Within HSE06 hybrid DFT, PbZn3TeS3 (Pm, #6) is found to have a calculated band gap of 2.06 eV.
AgCuSc2Se4 (I-42m) (+0.75% uniaxial strain along [001]) was studied in r2SCAN meta-GGA, where its calculated band gap equals 1.51 eV.
Within evGW0@PBEsol, SrPb4S5 (Immm, #71) is found to have a calculated band gap of 1.37 eV.
K2CuIrH6 (P-3m1, #164) (+1% (0001) biaxial strain) was studied in HSE06 hybrid DFT, where its calculated band gap equals 3.23 eV.
Within r2SCAN meta-GGA, CaMg3La2 (P4/mmm, #123) (using the SrMg3La2 cell parameters) is found to have a calculated band gap of 0.00 eV.
Within LDA (VWN), HfSnO4 (Cmmm, #65) (-3% (001) biaxial strain) is found to have a calculated band gap of 2.48 eV.
Within DFT (PBEsol), Co4Rh (I4/m) (+2% biaxial strain in the (001) plane, other dimensions held) is found to have a calculated band gap of 0.00 eV.
AuBiOS (Cmme, #67) was studied in DFT-LDA, where its calculated band gap equals 0.00 eV.